Computed values

Task: estimate the r2SCAN meta-GGA result for Ho5In3 (I4/mcm, no. 140).
Answer: logarithmic average phonon frequency ω_log in r2SCAN 8.5 meV, λ_L (clean limit, r2SCAN) 99 nm, r2SCAN superconducting coherence length in the clean limit 632 nm and r2SCAN-calculated λ × mean-squared phonon energy 46 meV²